- Co2MnSe4 (C2/m): DFT (r2SCAN) (remark: without LO-TO splitting) highest zone-center phonon 256 cm⁻¹
- CuMnCrS4 (Imma): DFT (r2SCAN) (remark: without LO-TO splitting) highest zone-center phonon 389 cm⁻¹